Calculated properties

## MnAl6 in Cmcm, Ge substituting for Mn, 1 in 6
DFT (PBEsol) results
density of states N(E) averaged over approximately E_F ± 0.4 eV: 0.385 states/eV per atom

## ScAuAl in P6̄2c
DFT-LDA results
density of states N(E) averaged over approximately E_F ± 0.4 eV: 0.469 states/eV per atom

## Cu₂Al₃ in P3̄m1, Sc replacing Cu, on 1 of 18 sublattice sites
r2SCAN meta-GGA results
density of states N(E) averaged over approximately E_F ± 0.4 eV: 0.304 states/eV per atom

## Nb₄Mo₃Rh in Pmmm, Hf replacing Nb (next to 4 Mo and 4 Rh), on 1 of 16 sublattice sites
r2SCAN meta-GGA results
density of states N(E) averaged over approximately E_F ± 0.4 eV: 0.621 states/eV per atom

## CrIr₃ in Pm3̄m, Ni replacing Ir, 16.7% Ni doping
OFR2 results
density of states N(E) averaged over approximately E_F ± 0.4 eV: 0.968 states/eV per atom
spin polarization ratio near the Fermi energy: 38.80 %
net spin magnetic moment per cell: 2.794 μB
maximum local spin moment: 2.009 μB

## La₃Zn₂Ga in P4/mmm
r2SCAN meta-GGA results
density of states N(E) averaged over approximately E_F ± 0.4 eV: 0.867 states/eV per atom

## TiCoNi₂Si₂ in P2₁/m
DFT (PBEsol) results
density of states N(E) averaged over approximately E_F ± 0.4 eV: 0.669 states/eV per atom

## PtTe₂ (platinum ditelluride) in P3̄m1, Nb replacing Pt, 5.56% Nb doping
r2SCAN+SOC results
density of states N(E) averaged over approximately E_F ± 0.4 eV: 0.422 states/eV per atom

## SnZnGe₂O₆ in R3
DFT-LDA results
density of states N(E) averaged over approximately E_F ± 0.4 eV: 0.127 states/eV per atom

## YRhAl₄Ge₂ in R3̄m, Ni replacing Rh, on 1 of 4 sublattice sites
DFT (PBEsol) results
density of states N(E) averaged over approximately E_F ± 0.4 eV: 0.269 states/eV per atom

## HfCr₃Ge₂ in P6₃/mmc, neutral C in an interstitial position, 36-atom simulation cell
r2SCAN meta-GGA results
remark: doubtful
density of states N(E) averaged over approximately E_F ± 0.4 eV: 0.503 states/eV per atom
spin polarization ratio near the Fermi energy: -52.62 %
net spin magnetic moment per cell: 9.007 μB
maximum local spin moment: 2.765 μB

## Sc₆RuBi₂ in P6̄2m
r2SCAN+SOC results
density of states N(E) averaged over approximately E_F ± 0.4 eV: 0.930 states/eV per atom

## L12 PdCu₃ in Pm3̄m, Ta replacing Cu, on 1 of 24 sublattice sites
N12 results
density of states N(E) averaged over approximately E_F ± 0.4 eV: 0.285 states/eV per atom

## ZrNi₂Si₂ in I4/mmm, Cu replacing Ni, on 1 of 10 sublattice sites
HSE06 hybrid DFT results
density of states N(E) averaged over approximately E_F ± 0.4 eV: 0.359 states/eV per atom

## Mo2Ga2C in P63/mmc, Si substituting for Ga, 1 in 16
r2SCAN meta-GGA results
density of states N(E) averaged over approximately E_F ± 0.4 eV: 0.381 states/eV per atom

## WRuNi2 in I-4m2
HISS results
density of states N(E) averaged over approximately E_F ± 0.4 eV: 0.440 states/eV per atom

## TaIrSi in Pnma, neutral Ir vacancy, 24-atom simulation cell
r2SCAN+D3(BJ)-ATM results
density of states N(E) averaged over approximately E_F ± 0.4 eV: 0.361 states/eV per atom

## W6Fe7 in R-3m
DFT (PBEsol) results
remark: doubtful
density of states N(E) averaged over approximately E_F ± 0.4 eV: 1.126 states/eV per atom
spin polarization ratio near the Fermi energy: -10.06 %
maximum local spin moment: 0.878 μB

## TiPt₆Sn in P4/mmm, Al replacing Sn, on 1 of 4 sublattice sites
HSE06 hybrid DFT results
density of states N(E) averaged over approximately E_F ± 0.4 eV: 0.289 states/eV per atom

## IrWO₅ in Amm2, Cl replacing O (next to 2 Ir and 1 W), on 1 of 20 sublattice sites
optB86b-vdW results
density of states N(E) averaged over approximately E_F ± 0.4 eV: 0.370 states/eV per atom

## Pd₃Se in I4̄
TM results
density of states N(E) averaged over approximately E_F ± 0.4 eV: 0.478 states/eV per atom

## CaRh4P3 in P4/mmm, neutral Rh vacancy, 32-atom cell
SCAN results
density of states N(E) averaged over approximately E_F ± 0.4 eV: 0.367 states/eV per atom

## PtPdNi₄ in F4̄3m
OFR2 results
density of states N(E) averaged over approximately E_F ± 0.4 eV: 1.640 states/eV per atom
spin polarization ratio near the Fermi energy: -55.33 %
maximum local spin moment: 0.672 μB

## Mg₃Y₃CuZnGa in P3
DFT (PBEsol) results
density of states N(E) averaged over approximately E_F ± 0.4 eV: 0.775 states/eV per atom

## V7Pt in Im-3m, Pd substituting for Pt, 1 in 4
BEEF-vdW results
density of states N(E) averaged over approximately E_F ± 0.4 eV: 1.245 states/eV per atom

## L12 FePd₃ in Pm3̄m, Ni replacing Fe, 25% Ni doping
WC results
density of states N(E) averaged over approximately E_F ± 0.4 eV: 1.097 states/eV per atom
spin polarization ratio near the Fermi energy: -37.20 %
net spin magnetic moment per cell: 13.81 μB
maximum local spin moment: 3.291 μB

## Rh in Fm-3m
AM05 results
density of states N(E) averaged over approximately E_F ± 0.4 eV: 1.438 states/eV per atom

## InB₄P₅ in Cm, neutral P vacancy (next to 3 B), 30-atom simulation cell
r2SCAN meta-GGA results
density of states N(E) averaged over approximately E_F ± 0.4 eV: 0.111 states/eV per atom

## Ni3In2Se2 in R-3m, N substituting for Se, 1 in 8
r2SCAN+SOC results
density of states N(E) averaged over approximately E_F ± 0.4 eV: 0.447 states/eV per atom

## Mg₂ZrRh in F4̄3m
MS-PBEl results
density of states N(E) averaged over approximately E_F ± 0.4 eV: 0.848 states/eV per atom

## Nb₃Au in Pm3̄n, neutral Nb vacancy, 32-atom simulation cell
DFT (PBEsol) results
remark: doubtful: the average over energy may be far from the value at the Fermi level itself, and can even change the other way
density of states N(E) averaged over approximately E_F ± 0.4 eV: 1.066 states/eV per atom

## In2NAs in Pmc21
HSE12s results
density of states N(E) averaged over approximately E_F ± 0.4 eV: 0.049 states/eV per atom